At the rev-vdW-DF2 level, *MoO2Cl2 → *MoOCl2 + *O on CO*-precovered Mo(321), 7.2 CO* nm⁻² (1.11 nm² cell) (remark: the layer rearranges into a higher form than its reference, and a lower one may exist) shows a transition-state Mo–O bond length for the bond being broken of 2.56 Å, an absolute value of the transition-state imaginary frequency, frozen slab of 96 cm^-1, a net Bader charge on the adsorbate in the activated complex of -2.34 e and a ZPE correction to Ea,fwd of -0.03 eV.